Simulation summary

Compound; Space group; Functional; Result
CaCu2S2; P-3m1; HSE12s; calculated energy gap 2.64 eV
ClSbTe; P3m1; rev-vdW-DF2; atomic volume 31.0 A^3/atom
BrCl5Rb2Ti; I4mm; HSE06; calculated smallest direct gap 3.223 eV
Co2NbRu2Ti; Imm2; HSE06; mean density of states in a window of roughly ±0.2 eV centred on EF 0.847 states/eV per atom